Calculated properties

r2SCAN meta-GGA run on Ti2RuNiBi2 intermetallic (#122), same cell size and shape as Ti2RuNiSb2 finished: directionally averaged hole effective mass (harmonic mean) = 0.666 mₑ
LDA+U run on sodium lanthanum copper iodide (NaLaCu2I6) (#148) finished: directionally averaged hole effective mass (harmonic mean) = 0.740 mₑ
r2SCAN meta-GGA run on indium sulfide (In2S3) (#8) (remark: doubtful) finished: directionally averaged hole effective mass (harmonic mean) = 1.464 mₑ
DFT (PBEsol) run on cesium tetrabromomanganate(II) (Cs2MnBr4) (#139) (remark: not the ground state) finished: directionally averaged hole effective mass (harmonic mean) = 0.480 mₑ, modulus of rigidity (Hill average) = 7.29 GPa, isotropic Young's modulus in the Voigt–Reuss–Hill (VRH) scheme = 19.24 GPa, stiffness matrix element C11 = 33.68 GPa, stiffness matrix element C12 = 9.15 GPa, stiffness matrix element C13 = 10.44 GPa
TASK run on ordered AlSe0.5S0.5 (#8) finished: directionally averaged hole effective mass (harmonic mean) = 0.558 mₑ
SCC-DFTB+LJ (tight binding) run on C28H30O2S2 (P-1), at 1.5 GPa (remark: doubtful) finished: directionally averaged hole effective mass (harmonic mean) = 4.558 mₑ
optB88-vdW run on Ga2 S1 Se1 Te1 (#9), under +4.5% shear between [010] and [001] finished: directionally averaged hole effective mass (harmonic mean) = 0.479 mₑ
r2SCAN meta-GGA run on LiLuCl4 (I41/a), +2.4% biaxial strain in the (100) plane, other dimensions held (remark: doubtful) finished: directionally averaged hole effective mass (harmonic mean) = 1.125 mₑ
r2SCAN+D3(BJ) run on C4H10N2O4 (#19), (001) in-plane biaxial strain of -1% finished: directionally averaged hole effective mass (harmonic mean) = 4.036 mₑ
r2SCAN meta-GGA run on sodium mercury phosphide (Na4HgP2) (#166) finished: directionally averaged hole effective mass (harmonic mean) = 0.829 mₑ
vdW-DF-C09 run on ordered Cd0.5Mg0.375Zn0.125S0.25Te0.75 (#8), under +3% shear between [010] and [100] finished: directionally averaged hole effective mass (harmonic mean) = 0.310 mₑ
r2SCAN+D3(BJ) run on ordered HfPtS3Te0.5Se0.5 (#1) finished: directionally averaged hole effective mass (harmonic mean) = 0.773 mₑ
r2SCAN meta-GGA run on ordered NaNbSe1.5S0.5 (#156) finished: directionally averaged hole effective mass (harmonic mean) = 0.686 mₑ, modulus of rigidity (Hill average) = 47.41 GPa, isotropic Young's modulus in the Voigt–Reuss–Hill (VRH) scheme = 116.8 GPa, stiffness matrix element C11 = 149.4 GPa, stiffness matrix element C12 = 45.18 GPa
DFT (PBEsol) run on pyrochlore scandium disilicate (#227), under +2.25% shear between [001] and [110] (remark: doubtful) finished: directionally averaged hole effective mass (harmonic mean) = 1.366 mₑ
r2SCAN+D3(BJ) run on Cu1 F1 S1 Sr1 (#129) (remark: doubtful) finished: directionally averaged hole effective mass (harmonic mean) = 1.012 mₑ
DFT (PBEsol) run on S1 Te1 Y1 (#8) (remark: doubtful) finished: directionally averaged hole effective mass (harmonic mean) = 0.736 mₑ
DFT (PBEsol) run on MgCdZnS3 (P63mc) finished: directionally averaged hole effective mass (harmonic mean) = 0.608 mₑ, modulus of rigidity (Hill average) = 20.84 GPa, isotropic Young's modulus in the Voigt–Reuss–Hill (VRH) scheme = 56.43 GPa, stiffness matrix element C11 = 92.61 GPa, stiffness matrix element C12 = 51.83 GPa
DFT-LDA run on I1 Ni1 O6 Rb1 (#149) finished: directionally averaged hole effective mass (harmonic mean) = 3.791 mₑ
r2SCAN meta-GGA run on tin mercury sulfide (SnHg3S4) (#215), (001) in-plane biaxial strain of +2% (remark: doubtful) finished: directionally averaged hole effective mass (harmonic mean) = 1.099 mₑ
DFT (PBEsol) run on ordered Sn0.5GeSi1.5N4 (#9) (remark: doubtful) finished: directionally averaged hole effective mass (harmonic mean) = 1.377 mₑ
TASK run on ordered In0.5Ga0.5BN2 (#121) finished: directionally averaged hole effective mass (harmonic mean) = 0.488 mₑ
TM run on platinum zirconium titanium selenide (PtZrTiSe6) (#8) finished: directionally averaged hole effective mass (harmonic mean) = 0.727 mₑ
DFT (PBEsol) run on Ba1 Mg1 O1 Sb2 Sr2 (#107) (remark: doubtful) finished: directionally averaged hole effective mass (harmonic mean) = 0.335 mₑ
mBJ run on rocksaline MgWN2, (0001) in-plane biaxial strain of +1% finished: directionally averaged hole effective mass (harmonic mean) = 0.397 mₑ
DFT-LDA run on RbIBr2 (R-3m), -1.2% uniaxial strain along [0001] finished: directionally averaged hole effective mass (harmonic mean) = 1.541 mₑ, strain energy per atom = 0.179 meV/atom, uniaxial stress (+ tensile, − compressive) = -0.101 GPa
r2SCAN meta-GGA run on alpha-nickel molybdate, (100) in-plane biaxial strain of +1.6% (remark: doubtful) finished: directionally averaged hole effective mass (harmonic mean) = 4.211 mₑ
r2SCAN+D3(BJ)-ATM run on C4H5IN2O (P-1), -4.5% biaxial strain in the (010) plane finished: directionally averaged hole effective mass (harmonic mean) = 2.985 mₑ, strain energy per atom = 4.695 meV/atom, mean biaxial stress (tension positive) = -1.568 GPa
r2SCAN meta-GGA run on Sc3GaAl3N7 (R3m), +2% uniaxial strain along [1-100] finished: directionally averaged hole effective mass (harmonic mean) = 0.626 mₑ, strain energy per atom = 4.336 meV/atom, uniaxial stress (+ tensile, − compressive) = 7.109 GPa
vdW-DF-C09 run on cadmium hafnium nitride (CdHfN2) (#156) finished: directionally averaged hole effective mass (harmonic mean) = 0.347 mₑ, modulus of rigidity (Hill average) = 43.95 GPa, isotropic Young's modulus in the Voigt–Reuss–Hill (VRH) scheme = 121.8 GPa, stiffness matrix element C11 = 319.8 GPa, stiffness matrix element C12 = 111.3 GPa
MS2 run on lithium rhodium hydride (Li3RhH6) (#12) finished: directionally averaged hole effective mass (harmonic mean) = 0.557 mₑ
r2SCAN meta-GGA run on RbLiZnTe2 (I-4m2) (remark: doubtful) finished: directionally averaged hole effective mass (harmonic mean) = 0.530 mₑ
r2SCAN+D3(BJ) run on sodium scandium oxide (NaScO2) (#166) (remark: doubtful) finished: directionally averaged hole effective mass (harmonic mean) = 0.979 mₑ